Simulation summary

| Compound | Case | Method | Remark | Result |
|---|---|---|---|---|
| amorphous phase of In-Ga-Zn-O with 1:1:2 cation stoichiometry | Zn atom (bonded to 4 O and 1 H; to 4 O without the defect; 2.06 Å from the defect) at interstitial H (charge -1; as H on metal; nearest metals Ga at 1.6 Å, Zn at 2.1 Å, Ga at 2.6 Å, Zn at 2.7 Å and Ga at 3.1 Å) | HSE06 on r2SCAN geometries | such values missed their lab check; a learned potential made the glass; usually not the lowest form at this charge | C_Q (e²qQ/h) of ⁶⁷Zn 16.8 MHz |
| low-quartz SiO2 (0001) surface capped with F at 9.7 atoms per nm² | etch step (*O)2SiF2 + HCl(g) → (*O)SiClF2 + *OH (HCl breaking the Si-O back bond), 1.44 nm² surface cell | HSE06-D3(BJ)//r2SCAN+rVV10 | r2SCAN+rVV10 missed its lab check on barriers | Ea (from the adsorbed state) 1.50 eV; TS energy relative to isolated reactants 1.30 eV; reverse activation energy 0.71 eV; overall reaction barrier, taken as the greatest climb from any state to one after it 1.50 eV |